Task: estimate the HSE06 hybrid DFT result for AgScSn2 (#123) (remark: doubtful).
Answer: mean Fermi velocity 7.083 10⁵ m/s

Q: What does DFT (PBEsol) give for orthorhombic IrV (-0.5% axial strain in the [100] direction)?
A: The mean Fermi velocity is 2.790 10⁵ m/s, the energy relative to the unstrained cell is 0.240 meV/atom and the uniaxial stress, positive in tension is -1.399 GPa.